ωB97X-D3(BJ) run on gaseous HfCl4(py)⁺, doublet, cation of: tetrachloro(pyridine)hafnium finished: maximum Cl-Hf-N angle = 147 degrees
ωB97X-D3(BJ) run on gaseous HfCl3(NEtMe)⁻, doublet, anion of: trichloro(ethylmethylamido)hafnium finished: maximum Cl-Hf-N angle = 135 degrees